Computed values

r²SCAN predicts that TiNiCuIn (space group #216) has a heat of formation of -0.28 eV per atom.
r²SCAN predicts that Hf<sub>2</sub>VSi<sub>2</sub> (space group #127) has a heat of formation of -0.78 eV per atom.
r²SCAN predicts that LaIr3Ge2 (space group P6/mmm) has a heat of formation of -0.72 eV per atom.
r2SCAN+rVV10 gives Tl3PmSb2S6 (space group C2/m) a heat of formation of -0.82 eV per atom.
r²SCAN predicts that Pd<sub>3</sub>Cu<sub>2</sub>Au<sub>8</sub> (space group #10) has a heat of formation of -0.05 eV per atom.
r2SCAN+U gives RaVF<sub>6</sub> (space group #12) a heat of formation of -3.54 eV per atom.
r²SCAN gives NaYCu<sub>2</sub>Sb<sub>2</sub> (space group #164) a heat of formation of -0.62 eV per atom.
r²SCAN gives ScZrTi (space group #63) a heat of formation of 0.07 eV per atom.
r²SCAN predicts that La<sub>2</sub>Co<sub>3</sub>Ge (space group #166) has a heat of formation of -0.13 eV per atom.
r²SCAN predicts that Zr<sub>2</sub>Co<sub>6</sub>C (space group #225) has a heat of formation of -0.15 eV per atom.
r²SCAN gives Y2Pt3CuGe4 (space group P-4m2) a heat of formation of -0.85 eV per atom.
r²SCAN predicts that HfRh5 (space group Cmmm) has a heat of formation of -0.49 eV per atom.
r2SCAN+rVV10 gives C<sub>18</sub>H<sub>10</sub>F<sub>2</sub>N<sub>2</sub>O<sub>4</sub> (space group #2) a heat of formation of -0.26 eV per atom.
r²SCAN gives Fe<sub>3</sub>Cr<sub>12</sub>S<sub>20</sub> (space group #2) a heat of formation of -0.95 eV per atom.
r2SCAN+rVV10 predicts that Sc<sub>4</sub>CI<sub>2</sub>Br<sub>3</sub> (space group #12) has a heat of formation of -1.45 eV per atom.
r²SCAN predicts that La<sub>2</sub>ScIr<sub>4</sub>Sb<sub>3</sub> (space group #115) has a heat of formation of -0.87 eV per atom.
r2SCAN+U+rVV10 gives Tl<sub>2</sub>NiCl<sub>2</sub>F<sub>2</sub> (space group #12) a heat of formation of -1.60 eV per atom.
r²SCAN gives Ca<sub>4</sub>Au<sub>3</sub>Bi (space group #139) a heat of formation of -0.85 eV per atom.
r2SCAN+rVV10 gives RbPbYO3 (space group P21/m) a heat of formation of -2.43 eV per atom.
r²SCAN gives SrCaF<sub>5</sub> (space group #123) a heat of formation of -3.56 eV per atom.
r²SCAN predicts that WMnCo<sub>2</sub> (space group #123) has a heat of formation of 0.00 eV per atom.
r²SCAN predicts that SrCa2Mg9 (space group R-3m) has a heat of formation of -0.09 eV per atom.
r2SCAN+U predicts that NiGa<sub>2</sub>CrO<sub>6</sub> (space group #15) has a heat of formation of -1.92 eV per atom.
r²SCAN gives La<sub>2</sub>CoPd<sub>3</sub>As<sub>4</sub> (space group #115) a heat of formation of -0.92 eV per atom.